Calculated properties

According to LDA, ordered CoNiSi0.5Ge1.5 in Pm (+1.6% biaxial strain parallel to (001)) has a density of states within about 0.2 eV of the Fermi level of 0.370 states/eV per atom, an energy relative to the unstrained cell of 5.713 meV/atom and a mean in-plane stress, positive in tension of 4.481 GPa.
According to GFN1-xTB (tight binding), HfGeSi4N8 in I-4 (-4.5% biaxial strain parallel to (001)) has a volume of 10.9 Å³/atom.
At the PBE+U level, Ba2Eu3Si7 in P-62m shows a net moment of 0.00 μB/atom.
As measured, Na2S3 (phase not stated) has a formation enthalpy of -103.4 kcal/mol, or -0.8968 eV/atom (298 K). According to PBE+D3(BJ), sodium trisulfide in Cmc21 has an energy of formation of -0.89 eV/atom.
At the PBEsol level, Na2HgI4 in I-4 shows a calculated band gap of 2.21 eV.
At the PBE level, TiSO5 in Pnma (-0.8% biaxial strain parallel to (100)) shows an energy relative to the unstrained cell of 1.143 meV/atom and a mean in-plane stress, positive in tension of -1.293 GPa.
According to PBEsol, CsCl-type NiMn has an energy of formation of 0.03 eV/atom.
According to PBEsol, W4Se7S in Cm has a hole mass (harmonic mean over directions) of 0.786 m_e.